Computed values

[PET-OMAD-S (machine-learned potential)] YPd₂Al (P6₃/mmc, #194), -1% (0001) biaxial strain: volume = 18.1 Å³/atom
[B1WC] Ge₂SSeTe₂ (P2, #3): calculated smallest direct gap = 1.127 eV, median energy of the optical transitions = 4.467 eV
[HSEsol] Au₅PbGe (P4/mmm, #123): volume = 19.2 Å³/atom
[DFT-LDA] AlSbSe (P2₁/m, #11): formation energy = -0.43 eV/atom